{"formula": "Σ17(410) copper grain boundary with oxygen atoms occupying interstices 1 and 2", "xc": "DFT-r2SCAN", "segregation energy normalised per defect [eV]": -1.26, "boundary energy γ [J/m2]": -0.55, "excess free volume [Å]": 0.888}
{"formula": "atomic oxygen on the Os monolayer supported on Ru(0001)", "xc": "the mean of r²SCAN and BEEF-vdW", "O chemisorption energy at 1/4 ML [eV]": -2.49, "O–surface stretching frequency at 1/4 ML [cm^-1]": 518, "energy change ΔE for reversing the order of the top two layers beneath an oxygen adlayer [eV atom⁻¹]": -0.17}
{"formula": "Σ9(221) Co grain boundary with the atom at the expanded site removed", "xc": "DFT-r2SCAN", "excess free volume [Å]": 0.211, "specific grain boundary resistance [fΩ m²]": 0.614}
{"formula": "chemisorbed oxygen on Pt(111) dosed at 250 K with 1 L of O2", "xc": "r²SCAN (VASP)", "adsorption energy of the last O atoms added [eV]": -1.20, "average adsorption energy per O atom [eV]": -1.17}
{"formula": "wide sample 6 of the Si/amorphous Ti0.50Si0.50 interface with P in place of Si at site 5 of layer 1 (surrounded by 1 Ti and 4 Si)", "xc": "r²SCAN (VASP, unrelaxed)", "dopant segregation energy referenced to the bulk [eV]": -0.4, "electron Schottky barrier shift ΔφBn [eV]": -0.098}
{"formula": "Ga_Ge at the a-Ti0.33(Si,Ge)0.67/Si0.5Ge0.5 interface (layer 3, site 4, neighbors: 1 Ti + 1 Ge + 3 Si, sample 4)", "xc": "DFT-r2SCAN", "excess volume introduced by the dopant [Å³]": -0.0490, "residual energy (dopant removed) [eV]": 0.00049, "absolute value of the volume change that persists after the dopant is removed [Å³]": 0.13}
{"formula": "S hopping along Si⁰-Si³⁺-O at a Si(111)/SiO2 interface, model E (entry 33: Si-Si 2.43 Å, Si-O-Si 131°)", "xc": "HSE06 (VASP, on a learned potential's structure, mesh: 2)", "energy change ΔE of the diffusion jump [eV]": 3.89}
{"formula": "Σ5(210) GB in Cu with interstitial S at site 1", "xc": "DFT-r2SCAN", "segregation energy normalised per defect [eV]": -1.25, "boundary energy γ [J/m2]": -0.39, "excess free volume [Å]": 1.35, "specific grain boundary resistance [fΩ m²]": 0.847}
{"formula": "the insertion of CF2 into H3Si-NH2", "xc": "CCSD(T) at the basis limit", "prereactive complex binding energy [kJ mol⁻¹]": -21.84, "barrier to insertion [kJ mol⁻¹]": 16.05, "energy of reaction [kJ mol⁻¹]": -159.84}
{"formula": "Si0.5Ge0.5/amorphous Ti0.50(Si,Ge)0.50 interface (sample 4) with Al in place of Si at site 1 of layer 3 (neighboring atoms: 3 Ge and 1 Si)", "xc": "HSE06 (VASP, unrelaxed)", "dopant segregation energy referenced to the bulk [eV]": -0.77, "electron Schottky barrier shift ΔφBn [eV]": 0.453}
{"formula": "rhodium Σ19(331) boundary with S incorporated interstitially at position no. 1", "xc": "HSE06 (our DFT code, on a learned potential's structure, mesh ang: 20)", "segregation energy normalised per defect [eV]": -1.51, "boundary energy γ [J/m2]": -0.12}
{"formula": "Mo Σ5(310) grain boundary with substitutional S at the loose site in a 3-fold supercell", "xc": "PET-MAD (a learned potential)", "segregation energy normalised per defect [eV]": -1.34, "boundary energy γ [J/m2]": 1.19, "excess free volume [Å]": 0.487}
{"formula": "O* on Pd_ML/Pt/Pd(111)", "xc": "the mean of r²SCAN and BEEF-vdW", "differential adsorption energy of oxygen on going from 1/2 to 1 monolayer [eV]": 0.64, "energy change ΔE for reversing the order of the top two layers beneath an oxygen adlayer [eV atom⁻¹]": 0.11}
{"formula": "Si hopping along Si⁰-Si²⁺-O at a Si(110)/SiO2 interface, model D (entry 40: Si-Si 2.34 Å, Si-O-Si 140°) at -0.1% strain", "xc": "HSE06 (VASP, on a learned potential's structure, mesh: 2)", "formation energy E_f relative to the atom in bulk crystalline Si [eV]": 3.71}
{"formula": "CO release from F2(H3SiO)Si-OCF", "xc": "MP2 (PySCF)", "reaction energy [eV]": -2.569}
{"formula": "O2 on a one-atom-thick Co overlayer on Ni(111) in the presence of 1/2 ML of O adatoms", "xc": "the mean of r²SCAN and BEEF-vdW", "O2 dissociation activation energy Ea [eV]": 0.15, "energy of dissociative adsorption of O2 [eV]": -2.03, "work function before O2 adsorption [eV]": 6.49}
{"formula": "Sb_Si at the a-Ti0.50Si0.50/Si contact (sample 15, plane 2, site 4, neighbours: 1 Ti, 4 Si)", "xc": "r²SCAN (VASP, relaxed)", "dopant segregation energy referenced to the bulk [eV]": -0.65, "electron Schottky barrier shift ΔφBn [eV]": -0.230, "excess volume introduced by the dopant [Å³]": 9.77}
{"formula": "hydrogen diffusion via Si⁰-Si³⁺-O in Si(110)/SiO2 interface model H (entry 52, d(Si-Si) = 2.31 Å, ∠Si-O-Si = 146°)", "xc": "HSE06 (CP2K, on a learned potential's structure, mesh: 2)", "migration barrier [eV]": 1.41}
{"formula": "substitutional Se on Ge site 3 of plane 5, with 1 Ge and 3 Si nearest neighbors, in sample 4 of an amorphous Ti0.50(Si,Ge)0.50 contact to Si0.5Ge0.5", "xc": "DFT-r2SCAN", "excess volume introduced by the dopant [Å³]": 11.5, "residual energy (dopant removed) [eV]": -0.00053, "absolute value of the volume change that persists after the dopant is removed [Å³]": 0.99}
{"formula": "Σ11(113) Rh grain boundary with B segregated to interstitial site 1", "xc": "r²SCAN (our DFT code, on a learned potential's structure, mesh ang: 28, transmission mesh ang: 130)", "specific grain boundary resistance [fΩ m²]": 0.351}
{"formula": "Ge hopping along Si³⁺-O-C(for Si⁴⁺) at a Si(110)/SiO2 interface, model D (across 10: Si-O-Si 129°)", "xc": "DFT-HSE06", "remark": "the structure didn't stay intact", "formation energy E_f relative to the atom in bulk crystalline Si [eV]": 1.70}
{"formula": "Ru (11-23) grain boundary with S at interstitial site 2 and substitutional Cl at the tight site", "xc": "r²SCAN (CP2K, on a learned potential's structure, mesh ang: 28, transmission mesh ang: 130)", "specific grain boundary resistance [fΩ m²]": 0.996}
{"formula": "GeH2 insertion step at the H3C–SnH3 bond", "xc": "CCSD(T) at the basis limit", "barrier to insertion [kJ mol⁻¹]": 32.89, "energy of reaction [kJ mol⁻¹]": -193.23}
{"formula": "SiH(CH3) insertion step at the H3C–SnH3 bond", "xc": "CCSD(T) at the basis limit", "barrier to insertion [kJ mol⁻¹]": 21.80, "energy of reaction [kJ mol⁻¹]": -263.09}